We ran transition-state theory on RPBE//r²SCAN+rVV10 on the etch step (*Si)SiCl3 + Cl2(g) → *SiCl + SiCl4(g) (Cl2 breaking the last Si-Si back bond) on Si(111), with one H on each top Si atom (1.15 nm² cell) (remark: r2SCAN+rVV10 missed its lab check on barriers; a lower path may exist) and found that its log10 of the rate of crossing the barrier in s⁻¹ (from the gas at 1 Torr, per free site, 25 °C) is -21.4, its log10 of the rate of crossing the barrier in s⁻¹ (from the gas at 1 Torr, per free site, 250 °C) is -11.2 and its log10 of the rate of crossing the barrier in s⁻¹ (from the gas at 1 Torr, per free site, 600 °C) is -5.7.
When the etch step (*O)SiF3 + HF(g) → *OH + SiF4(g) (HF breaking the last Si-O back bond, with a neighbouring group of the surface as the proton's relay; once the site has reacted with 1 HF) on α-quartz SiO2(0001) with 9.7 OH per nm², all in geminal Si(OH)2 pairs (1.44 nm^2 surface supercell) is calculated with transition-state theory on ωB97M-V//r²SCAN+rVV10 (remark: r2SCAN+rVV10 missed its lab check on barriers; a higher saddle may lie on the way), the log10 of the rate of crossing the barrier in s⁻¹ (from the gas at 1 Torr, per free site, 25 °C) is -7.8, the log10 of the rate of crossing the barrier in s⁻¹ (from the gas at 1 Torr, per free site, 250 °C) is -4.0, the log10 of the rate of crossing the barrier in s⁻¹ (from the gas at 1 Torr, per free site, 600 °C) is -1.9, the log10 of the rate constant of crossing the barrier in s⁻¹ (from the adsorbed state, 25 °C) is -5.4, the log10 of the rate constant of crossing the barrier in s⁻¹ (from the adsorbed state, 250 °C) is 1.8 and the log10 of the rate constant of crossing the barrier in s⁻¹ (from the adsorbed state, 600 °C) is 5.6.